Calculated properties

* cubic RhAu7 (Fm-3m, no. 225): r²SCAN imaginary part of the interband dielectric function at 3 eV 7.6, imaginary part of the interband dielectric function at 5 eV 5.6
* ZrPtZn2 (F-43m): r²SCAN imaginary part of the interband dielectric function at 0.5 eV 1.2, imaginary part of the interband dielectric function at 0.75 eV 16, imaginary part of the interband dielectric function at 1 eV 23, imaginary part of the interband dielectric function at 1.25 eV 29, imaginary part of the interband dielectric function at 1.5 eV 35, imaginary part of the interband dielectric function at 2 eV 19